Simulation summary

The (11$\bar{2}$0) surface of trigonal Ru$_3$Pt$_2$Ni (space group P3m1) (6.8 Å thick film) was studied in r2SCAN, where its workfunction equals 4.82 eV.

rhombohedral RuRh$_2$Pd (space group R$\bar{3}$m) was studied in PET-OMat-S (machine-learned potential), where its volume per atom equals 14.3 Å3/atom.

tetragonal Li$_2$TlAsS$_4$ (space group I$\bar{4}$2m) was studied in r2SCAN, where its volume per atom equals 22.7 Å3/atom.

Within HSE06, a neutral Sc monovacancy (site 3 of 3) in monoclinic Sc$_2$GeO$_5$ (space group C2/c) (48-atom simulation cell, with respect to the elemental phases) is found to have a defect formation enthalpy ΔH$_f$ of 15.72 eV.

Within r2SCAN, N substituting for O (site 3 of 6) in Ca7CuPt2O12 (space group C2) (1 in 24) is found to have a M$_{tot}$ per cell of 1 μ_B and a highest spin magnetic moment among all atomic sites of 0.623 μ_B.

Within LDA, a neutral Ga interstitial in triclinic YAu$_3$Ga$_2$ (space group P$\bar{1}$) (cell size N$_{atoms}$ = 24) is found to have a DOS near E$_F$ (about ±0.4 eV) of 0.341 states/eV per atom.

Within HSE06, Hf3SiC (space group Cmcm) is found to have a DOS near E$_F$ (about ±0.2 eV) of 0.387 states/eV per atom.

Within PBEsol+DMFT, a neutral Ir-on-Fe antisite in WFeIr6 (space group P4/mmm) (32-atom cell) is found to have a maximum dynamically screened moment of a d shell in the paramagnetic state of 2.531 μ_B and a maximum short-time (τ = 0) d-shell moment of 2.782 μ_B.

Within PBEsol, Fe13Co3 (space group P4/mmm) is found to have a DOS near E$_F$ (about ±0.4 eV) of 0.795 states/eV per atom, a spin polarisation near the Fermi level of 14.57 %, an isotropic shear modulus μ (Hill approximation) of 104.5 GPa, a polycrystalline Young's modulus (Hill) of 268.2 GPa, a stiffness matrix element C11 of 302.5 GPa and a stiffness matrix element C12 of 158.2 GPa.

Within r2SCAN, Cs2Hg2Br2I3Cl (space group Pm) (remark: doubtful: the cell and its end members may not have kept one structure) is found to have a ΔE$_{mix}$ vs. P21/m CsHgBrI$_2$ and P21/m CsHgBrCl$_2$ of 5.322 meV atom⁻¹.

The (001) surface of pyrite-type GeN2 (space group Pa-3) (4.7 Å film) was studied in N12, where its E$_{vac}$ − E$_{VBM}$ equals 4.95 eV.

cubic Ba$_3$RaF$_8$ (space group Pm$\bar{3}$m) was studied in HISS, where its electron effective mass equals 0.50 m_0.

Within BEEF-vdW, the (11-20) surface of RuPtAl4 (space group R-3m) (4.1 Å film) is found to have a calculated bandgap energy of 0.00 eV.

The (101) surface of tetragonal Sc$_2$Cu$_2$Bi (space group P4/mbm) (8.4 Å thick film) was studied in r2SCAN, where its workfunction equals 3.29 eV.

F-site Br (site 1 of 3) in a sheet of In$_3$SeF$_7$ (on 1 of 21 sublattice sites) was studied in HISS, where its calculated largest E$_g$ near the Fermi energy equals 5.156 eV and its calculated highest occupied to lowest unoccupied eigenvalue gap equals 5.156 eV.

A neutral Se vacancy (site 3 of 4) in Cd4HgSSe4 (space group Imm2) (30-atom cell, from the pure elements) was studied in r2SCAN, where its defect formation enthalpy ΔH$_f$ equals 2.98 eV.

The (110) surface of tetragonal ordered LaIn$_{0.5}$Ga$_{0.5}$ (space group P4/mmm) (5.4 Å thick film) was studied in MS-PBEl, where its workfunction equals 2.70 eV.

Within r2SCAN, triclinic Nb$_5$Pt (space group P$\bar{1}$) is found to have a lattice parameter a of 3.380 angstrom, a unit-cell edge length b of 5.376 angstrom, a length of lattice vector c of 6.414 angstrom, a density of 10.43 g/cc, a mean nearest-neighbour distance of 2.813 angstrom and a mean interatomic distance between platinum and its 14 nearest neighbouring atoms of 3.022 angstrom.

Within PBEsol, the (001) surface of orthorhombic ordered Ta$_{0.25}$Nb$_{0.75}$O$_2$ (space group Immm) (3.5 Å thick film) is found to have a DOS near E$_F$ (about ±0.2 eV) of 0.609 states/eV per atom.

Se substituting for As in InGaPAs (space group P2221) (1 in 8) was studied in r2SCAN, where its substitutional energy equals 0.43 eV.

The (001) surface of orthorhombic LaGaSe$_2$ (space group Cmcm) (8.4 Å thick film) was studied in HSE06 (remark: doubtful: the gap is so narrow that the bands may be crossed or inverted), where its calculated E$_g$^dir equals 0.127 eV.

Within PBEsol+DMFT, Ni-site Sb in wolframite-type NiMoO$_4$ (space group P2/c) (on 1 of 4 sublattice sites) is found to have a maximum dynamically screened moment of a d shell in the paramagnetic state of 1.837 μ_B and a maximum short-time (τ = 0) d-shell moment of 1.891 μ_B.

Within PBEsol, neutral Hf on the Co site in cubic HfTiMoCo (space group F$\bar{4}$3m) (32-atom simulation cell, with respect to the elemental phases) is found to have a defect formation enthalpy ΔH$_f$ of 1.20 eV.

Within rVV10, a neutral S monovacancy in monoclinic Pt$_3$S$_4$Te$_2$ (space group C2/m) (cell size N$_{atoms}$ = 27) is found to have a DOS near E$_F$ (about ±0.4 eV) of 0.305 states/eV per atom.